First-principles data

substrate-free HfO2 film 8 cation layers thick, cut parallel to the (100) plane of the tetragonal P42/nmc crystal, indexed on a 3.6 × 3.6 × 5.2 Å cell, at +3% biaxial strain, bare / PBEsol on r2SCAN+rVV10 geometries (remark: not checked against measurements; the film left that phase as it relaxed, and what it became depends on the search) / excess energy per surface area (mean of both faces, relative to the equally strained crystal) 1.228 J/m² / energy relative to the bulk monoclinic (P21/c) phase without strain 559.7 meV per cation / magnitude of the difference between its faces' vacuum levels 0.00 eV
gas-phase ion-pair formation e⁻ + SnCl2(PMe3) → SnCl(PMe3)⁺ + Cl⁻ + e⁻ / ωB97M-V//ωB97X-D3(BJ) (remark: not checked against measurements) / thermochemical threshold energy at 0 K 6.37 eV
CaAuCd (Pnma), r2SCAN structure, axes b < a < c / HSE06 + Boltzmann transport with a constant mean free path (remark: not checked against measurements) / transverse orbital magnetoresistance Δρ/ρ (averaged over three axes, with field times mean free path at 100 T nm) 3.4 % / transverse orbital magnetoresistance Δρ/ρ (averaged over three axes, with field times mean free path at 1000 T nm) 60 % / longitudinal orbital magnetoresistance Δρ/ρ (averaged over three axes, with field times mean free path at 100 T nm) 1.5 % / longitudinal orbital magnetoresistance Δρ/ρ (averaged over three axes, with field times mean free path at 1000 T nm) 21 %
clean In0.5Ga0.5As(110), etch step *InCl2 + Cl2(g) → *InCl2-Cl + Cl (on 1 As and 1 In) (Cl2 splitting its Cl-Cl bond; once the site has reacted with 2 Cl2), 1.46 nm² cell / HSE06-D3(BJ)//r2SCAN+rVV10 (remark: not checked against measurements; a barrierless path may exist; a lower path may exist; a surface atom is also pulled from its site; the alloy is an ordered stand-in; the saddle may be that of another motion) / activation barrier (from an intermediate) 0.43 eV / transition-state energy (relative to the separated reactants) -0.38 eV / overall barrier (largest rise from any state to a later one) 0.43 eV
MoSi2 (molybdenum disilicide) (I4/mmm, tetragonal), slip by 1/2[1-11] on the (110) plane, between atomic planes 2.26 Å apart / DFT (r2SCAN) (remark: not checked against measurements) / unstable stacking fault energy (also relaxed sideways) 2238 mJ/m² / fraction of the slip at the energy's maximum (also relaxed sideways) 0.72
rock salt Ga0.75Sc0.25N with Al on 8.33% of the cation sites, stress-free, one quasi-random Ga32Sc12Al4N48 cell / HSE06 on r2SCAN+rVV10 geometries (remark: this method missed its lab check) / computed band gap (counting any defect levels) 2.85 eV
reaction Ru(C2H5)Cp(CO)2* + H* → Ru(C2H5)(CO)2* + CpH* on Ru(0001) precovered with 10.1 H per nm², 1.59 nm² cell / RPBE//rev-vdW-DF2 (remark: the layer rearranges into a higher form than its reference, and a lower one may exist; the search may have missed a lower arrangement of the layer; a lower path, on which other bonds change too, may exist; only an estimate, as no saddle converged; the clean surface's cell may differ in width; the clean surface's value is doubtful) / energy of the transition state less that on the clean surface, both relative to the gas 0.69 eV
bare Mo(110), reaction MoOCl4 → MoOCl3* + Cl* at a full inhibitor layer of butanal (bound by butanal → C4H7O* + ½ H2; 5.9 per nm²), 1.54 nm² cell / optB88-vdW//r2SCAN+rVV10 (remark: not checked against measurements; an unconfirmed saddle; the inhibitors move aside, over an unknown barrier) / transition-state energy (relative to the separated reactants) 0.10 eV
TiO2:Al,F (rutile, 1 Al_Ti + 1 F_O in 8 f.u.), lowest arrangement found, (110) film at 0% biaxial strain, space group Cm, the ideal rutile cell's axes a ≤ b, single domain at 0 K and fixed strain / DFT-LDA (remark: the same calculation in r2SCAN+rVV10 missed its lab check; the cell is polar, so this may be a frozen ferroelectric's response; undoped rutile TiO2 comes out much too soft) / permittivity between fields of ±1 MV/cm (normal to the film) 112 / polarization induced by 1 MV/cm (normal to the film, in the stiffer sense) 6.94 μC/cm² / energy density stored at 1 MV/cm (normal to the film, in the stiffer sense) 3.21 J/cm³
4H-SiC (P63mc), interstitial N next to interstitial N, 4H polytype, charge -1, spin 1/2, about C1 symmetry, nucleus: Si with 4 C at 1.85 to 1.90 Å, 2.52 Å from the atom with the most spin / PBEsol on HSE06 geometries (remark: this charge is never the stable one; the isotropic part lacks core polarization) / isotropic ²⁹Si hyperfine coupling a -127 MHz / axial ²⁹Si hyperfine coupling b (A∥ = a + 2b) -11.2 MHz
gas-phase dissociative ionization e⁻ + MeC≡CMe → CH3CCCH2⁺ + H + 2 e⁻, parent molecule: 2-butyne / r2SCAN-D4//ωB97X-D3(BJ) / thermochemical threshold energy at 0 K 11.44 eV
MoHCl2 + Cl channel of gas-phase MoHCl3 dissociation / ωB97M-V//ωB97X-D3(BJ) (remark: not checked against measurements) / bond dissociation energy at 0 K 3.82 eV